Simulation summary

otherwise H-terminated Si(001)-2×1, band of the bend of SiH bonded to Ge and two Si (2 modes per cell) at the reacting site after the step Si2H6(g) → Si2H5* + H* (at the two atoms of one dimer (bare Si and bare Ge)), A_cell = 2.4 nm² by r2SCAN+rVV10 (remark: the product may have lower forms) -> min. harmonic freq. in the band 613 cm⁻¹, ν̃_harm of the band's highest-wavenumber component 624 cm⁻¹
YCoSi2 (Cmcm), r2SCAN structure, axes c < a < b by LAK + Boltzmann transport with a constant relaxation time (remark: the same calculation in r2SCAN missed its lab check on Hall coefficients for a constant mean free path; so anisotropic that a polycrystal's value can lie far from the mean) -> low-field ordinary Hall constant at 295 K for a field applied along the a direction (positive if hole-like) 2.40 ×10⁻¹⁰ m³/C, ordinary R_H at 295 K (H ∥ b, low-field limit, negative if electron-like) 0.703 ×10⁻¹⁰ m³/C, low-field ordinary R_H (295 K, H ∥ c) 1.35 ×10⁻¹⁰ m³/C, ordinary ⟨R_H⟩ (295 K, B → 0, orientation average) 1.49 ×10⁻¹⁰ m³/C
abstraction MoO2Br2(g) + SiCl3(g) → MoO2Br(g) + SiBrCl3(g) by r2SCAN-D4//ωB97X-D3(BJ) (remark: the same calculation in ωB97M-V missed its lab check on activation energies) -> enthalpy of activation at 298 K (doublet pathway, from separated reactants) -2.9 kJ/mol
dissociation of Rh(cyclo[C(CH2)CHCHCHCH])(CHD)* into Rh(CHD)* and cyclo[C(CH2)CHCHCHCH]* on the Rh(111) surface, chd: 1,3-cyclohexadiene by harmonic transition-state theory on r2SCAN+rVV10//rev-vdW-DF2 (remark: the same calculation in rev-vdW-DF2 missed its lab check on barriers; no saddle, as the path falls straight to the products; the slab's lower magnetic state isn't used) -> log10 of the forward rate coefficient in s⁻¹ at 200 °C 10.8, log10 of the forward rate coefficient in s⁻¹ at 300 °C 11.1, log10 of the forward rate coefficient in s⁻¹ at 400 °C 11.4, log10 of the reverse rate coefficient in s⁻¹ per surface site at 300 °C, for unit coverages of the reacting species 8.3
amorphous TiO2 substrate (OH density 4.1/nm²) after the Ru(EtCp)2 precursor chemisorbs on O-H* and loses one ligand as EtCpH to leave O-Ru(EtCp)*, H2 adsorbed, slab cell with a surface area of 1.46 nm² by r2SCAN+rVV10 (remark: includes a rearrangement of the surface; one patch of a glass that a learned potential made; the adsorbed molecule has a nearly broken bond) -> change in the surface-normal dipole moment per cell on adsorption, positive if its positive end is on the vacuum side 0.06 e Å, zero-point energy correction to the adsorption energy 0.16 eV, harmonic ΔS of adsorption at 250 °C and 1 bar -126 J/(mol K)
the gas-phase dissociative ionization e⁻ + MoHF2 → MoHF + F⁺ + 2 e⁻ by CCSD(T)//ωB97X-D3(BJ) (remark: not checked against measurements) -> thermodynamic threshold energy at 0 K 22.69 eV
reaction Sc(cyclo[CCHCHCHCH])* → Sc* + cyclo[CCHCHCHCH]* on Al/Sc-terminated Al3Sc(111) precovered with 10.3 N per nm², lateral cell area: 1.16 nm² by RPBE//rev-vdW-DF2 (remark: the barrier may be far too high, as the path may not begin at the reactant's lowest pose; the saddle has no imaginary mode on a rigid slab; the surface itself rearranges; the layer rearranges into a higher form than its reference, and a lower one may exist; may include a further rebuilding of the surface) -> ΔΔE_TS (covered − clean, each vs. gas phase) -2.57 eV
reaction of the HF2⁻ ion with SiH(GeH3)2-H (a cluster model of SiGe) in water that breaks the Si-H bond, with 3 extra explicit water molecules and 1 M etchant, via an associative route by LC-ωPBE-D3(BJ)/SMD//B3LYP-D4 (remark: this method missed its lab check) -> free energy of the pre-reaction complex with respect to the isolated reactants at 25 °C 30.1 kJ/mol, relative Gibbs energy of TS1 (Si-F formation, 25 °C, separated reactants taken as zero) 68.5 kJ/mol, Gibbs free energy of the intermediate (adduct) relative to the separated reactants at 25 °C 66.6 kJ/mol, Gibbs energy change from the separated reactants to transition state 2 (Si–H bond scission accompanied by hydrogen transfer) at 25 °C 85.7 kJ/mol, Gibbs free energy of the product complex relative to the separated reactants at 25 °C -33.8 kJ/mol
gas-phase dissociation SiF(NHMe)⁺ → Si(NHMe) + F⁺ by ωB97M-V//ωB97X-D3(BJ) (remark: not checked against measurements) -> dissociation energy at 0 K 14.70 eV
RP-phase Sr4Ti3O10, (001) film at +1% biaxial strain, space group Fmm2 by r2SCAN+rVV10 (remark: not checked against measurements) -> energy cost of straining the stress-free cell 42.8 meV per formula unit, average in-plane stress (tensile positive) 3.0 GPa
dissociation step *Ti(HCl)(NH2)Cl → *Ti(NH2)Cl + *HCl on the (100) facet of TiN terminated by both N and Ti by r2SCAN+rVV10//rev-vdW-DF2 (remark: the same calculation in rev-vdW-DF2 missed its lab check; freeing the products takes more than this barrier; a reactant or product has no intact minimum; further bonds break past the saddle) -> transition-state energy relative to the adsorbed reactant 0.05 eV
gas-phase dissociative ionization e⁻ + Me2S → SMe⁺ + CH3 + 2 e⁻, parent molecule: dimethyl sulfide by r2SCAN-D4//ωB97X-D3(BJ) (remark: not checked against measurements) -> thermodynamic threshold energy at 0 K 11.93 eV
lutetium and niobium co-doped HfO2, monoclinic P21/c polymorph, 6.25% and 6.25% of cation sites respectively, zero pressure, one Hf28Lu2Nb2O64 SQS by r2SCAN+rVV10 -> average Bader charge of Lu 2.21 e, average Bader charge of Hf 2.72 e, average Bader charge of Nb 2.88 e, average Bader charge of O -1.35 e
CoSi (P213), F trapped at a vacancy of Si, F next to 6 Co and 3 Si by r2SCAN meta-GGA -> shortest F-Co interatomic distance 2.10 angstrom, shortest F-Si interatomic distance 2.64 angstrom, distance from F to the nearest ideal Si lattice site (vacant) 0.41 angstrom
gaseous tBuCl, name: tert-butyl chloride by ωB97M-V//ωB97X-D3(BJ) -> vertical ionization potential 10.64 eV
low quartz (silica), silicon-site aluminum, charge +1, spin 1, about C2 symmetry, nucleus: Al with 4 O at 1.67 to 1.80 Å, part of the defect, 1.8 Å from the atom with the most spin by HSE06 hybrid DFT (remark: HSE06, which gave the structure, may spread the hole too far) -> ²⁷Al quadrupolar coupling constant -15.7 MHz, electric field gradient asymmetry parameter 0.32, spin-up minus spin-down electron count in the atom's Voronoi cell -0.021 electrons, s-orbital spin population in the atom's PAW sphere -0.006 electrons, integrated p spin density inside the atomic PAW sphere -0.014 electrons, d-projected spin magnetization within the atom's PAW sphere -0.004 electrons
AlN:Lu (8.33 cat%), layered hexagonal structure with the layers fixed flat, 0% biaxial strain relative to the wurtzite phase's (0001) plane, one Al44Lu4N48 SQS cell by r2SCAN+rVV10 -> average Bader charge of Al 2.52 e, average Bader charge of Lu 1.89 e, average Bader charge of N -2.47 e
amorphous Al2O3 with 7.2 OH/nm², reaction [C2H5O]* + Mo(CO)6 → [C2H5O]Mo(CO)5* + CO at a full inhibitor layer of ethanol (bound by EtOH + OH* → C2H5O* + H2O; 5.4 per nm²), slab cell with a surface area of 1.11 nm² by r2SCAN+rVV10 (remark: one patch of a glass that a learned potential made; the slab has a lower form) -> interatomic distance between the reacting molybdenum and oxygen atoms at the transition state 2.84 angstrom, interatomic distance between the reacting molybdenum and carbon atoms at the transition state 4.68 angstrom
β-Si3N4(0001) with 6.0 NH2 and 6.0 NH per nm², band of the antisymmetric N-H stretch of hydrogen-bonded NH2 bonded to Si (one mode per cell) at the reacting site after the step Mo(CO)6 → Mo(CO)5* + CO, 1.5 nm² cell by rev-vdW-DF2 (remark: the product may have lower forms) -> average length of the stretching bonds 1.020 angstrom
LuPtGe (Pnma), r2SCAN structure, axes b < a < c by HSE06 + Boltzmann transport with a constant relaxation time (remark: the same calculation in r2SCAN missed its lab check on Hall coefficients for a constant mean free path; so anisotropic that a polycrystal's value can lie far from the mean) -> low-field ordinary Hall constant at 295 K for a field applied along the a direction (positive if hole-like) 7.22 ×10⁻¹⁰ m³/C, ordinary R_H at 295 K (H ∥ b, low-field limit, negative if electron-like) 1.73 ×10⁻¹⁰ m³/C, low-field ordinary R_H (295 K, H ∥ c) 3.27 ×10⁻¹⁰ m³/C, ordinary ⟨R_H⟩ (295 K, B → 0, orientation average) 4.08 ×10⁻¹⁰ m³/C
nitrogen substituting for oxygen in amorphous InGaZnO4 with a low density of 5.24 g/cm³ by HSE06 (relaxed in HSE06) (remark: a learned potential made the glass; not checked against measurements, and a related check on crystals missed) -> standard deviation across sites of the reaction energy ΔE for V_O (q = 0) + ½N2 → filled vacancy (q = -1) at E_F = E_CBM 0.54 eV, standard deviation across sites of the reaction energy ΔE for V_O (q = +2) + ½N2 → filled vacancy (q = -1) at E_F = E_CBM 0.56 eV
amorphous In-Ga-Zn-O (In:Ga:Zn = 2:1:1), O atom (bonded to 3 In and 1 Zn; 3.69 Å from the defect) at an O vacancy holding one H (charge +1; as H on metal; the missing O was bonded to 1 In and 2 Ga; nearest metals In at 1.9 Å, Ga at 2.4 Å, Ga at 2.7 Å, Zn at 3.2 Å and Zn at 3.3 Å) by r2SCAN meta-GGA (remark: not checked against measurements; a learned potential made the glass; without the cell's charged background, about 0.2 eV higher per unit of positive charge; with the core hole its sign may differ) -> O 1s XPS binding energy shift (initial-state approximation) referenced to the mean of all O sites in the defect-free film -0.51 eV, initial-state O 1s core-level binding energy shift relative to the same atom in the defect-free structure -0.17 eV
the transition state in the aqueous cleavage of the Si-C bond of Si(OH)3-CH2SiH3 (a cluster model of SiC or SiCO) by water, 2 further explicit waters, in pure water, direct path with no adduct; at this point: Si-O forms, Si-C breaks and H transfer by ωB97M-V/SMD//B3LYP-D4 -> WBI of the Si–C bond to the leaving group 0.17, IAO-derived charge of the silicon center 1.91 e, IAO charge on the leaving C -1.23 e, Wiberg bond order (WBO) of the forming silicon–oxygen bond 0.67
amorphous GaZnO_x (Ga/Zn = 1/1), H atom (neighbours Ga at 1.57 Å (which has 3 O), Ga at 2.02 Å (4 O); nearest O at 2.21 and 2.50 Å) at an O vacancy holding one H (charge -1; as H on metal; the missing O was bonded to 3 Ga; nearest metals Ga at 1.8 Å, Ga at 1.9 Å, Ga at 2.3 Å, Zn at 3.1 Å and Zn at 3.2 Å) by HSE06 on r2SCAN geometries (remark: such values missed their lab check, which had only other elements; a learned potential made the glass; metals trap two of the electrons, and in HSE06 such forms are almost never as stable as charge +1) -> electric quadrupole coupling constant C_Q of the ²H nucleus 0.092 MHz, quadrupolar asymmetry parameter η_Q 0.12
electron-induced dipolar dissociation (DD) of an isolated Be(OH) molecule into Be⁺ and [OH]⁻ by ωB97M-V//ωB97X-D3(BJ) (remark: not checked against measurements) -> thermodynamic threshold energy at 0 K 11.78 eV
perovskite BaTiO3, (110) film at +2% biaxial strain, space group Cm, pseudocubic axes a ≤ b by r2SCAN+rVV10 (remark: not checked against measurements; the cell is polar, so this may be a frozen ferroelectric's response) -> ionic dipole moment per unit volume from formal charges 29.1 μC cm⁻²
β-silicon carbide, silicon-site zinc, lowest-energy configuration for each charge state by DD-r2SCAN (remark: not checked against measurements) -> defect relaxation volume in charge state -2 at E_F = E_VBM 5.9 Å3, V_rel (q = -2, E_F = CBM) 6.5 Å3, linear strain dependence of the formation energy under in-plane biaxial tension on (001), defect charge -2, Fermi level pinned at the valence band edge -117 meV/%, strain sensitivity of the charged-state formation energy at the VBM, q = -2, uniaxial tensile stress along [110], signed per unit tensile strain -62 meV/%
B substituting for Si at the coincidence interface of Si-terminated NiSi2(111) with Ti-terminated TiN(111), one solute atom per 0.88 nm², with TiN strained -2.8% and -2.8% to fit a 7:12 surface-cell match at 10.9° rotation by r2SCAN meta-GGA (remark: this method missed its lab check; an idealized interface, with no sites tried inside the TiN; the conductor would break within itself first) -> Rice-Wang change in cleavage work per impurity atom (negative when embrittling), impurity left on the NiSi2 side of the cleaved interface 0.61 eV, ΔW_sep/A, solute on the NiSi2 fracture surface 0.11 J m⁻²
SiO2/Si0.5Ge0.5(001) strained to Si, Si atom (bonded to 2 Si at 2.40 to 2.41 Å and 1 Ge at 2.42 Å; 0.0 Å from the defect's centre; 0.5 Å into the Si0.5Ge0.5 from the interface) at a Si dangling bond (backed by two Si and one Ge) (charge -1; 0.5 Å into the Si0.5Ge0.5 from the interface) in a stack by HSE06 ΔSCF (remark: atoms' shifts narrowly missed their lab check; one small model of the interface; the alloy is an ordered stand-in; the frozen core made Si's shifts 12% too large in test molecules) -> Si 2p XPS peak shift towards higher binding energy from the mean peak position inside defect-free Si0.5Ge0.5 -1.35 eV
amorphous In-Ga-Zn-O (In:Ga:Zn = 5:1:6), Zn atom (neighbours O at 1.99, 1.99, 2.07, 2.14 and 2.31 Å; H at 1.80 Å; nearest metal Zn at 2.50 Å; 1.8 Å from the defect) at interstitial H (charge 0; as H on metal; nearest metals Zn at 1.8 Å, Zn at 1.8 Å, Zn at 1.8 Å, In at 2.9 Å and Zn at 3.3 Å) by LAK on r2SCAN geometries (remark: a learned potential made the glass; the structure isn't a minimum in HSE06; the isotropic part lacks core polarization; this form is never the stable one in HSE06) -> a_iso(⁶⁷Zn) -27.1 MHz, smallest-magnitude ⁶⁷Zn A-tensor principal component -19.2 MHz, principal ⁶⁷Zn HFCC (middle in magnitude) -24.5 MHz, principal ⁶⁷Zn hyperfine coupling constant of largest magnitude -37.7 MHz
O-deficient orthorhombic Pca2_1 HfO2 with uncompensated vacancies on 1.56% of the O sites, (111) film at 0% biaxial strain, Hf32O63 cell, uniform polarization reversal with oxygen crossing the cation planes, through Pbcm by DFT-LDA (remark: not checked against measurements) -> ferroelectric switching barrier 158.8 meV per formula unit, energy of the switched state referenced to the as-built state, dopants staying on the same sites 0.1 meV per formula unit, switched charge density along c divided by two (P_s) 66.6 μC cm⁻²
gas-phase dissociative electron attachment e⁻ + Ta(NtBu)F → Ta(NtBu)⁻ + F by PBE0-D3(BJ)//ωB97X-D3(BJ) (remark: not checked against measurements) -> thermodynamic threshold energy at 0 K 5.57 eV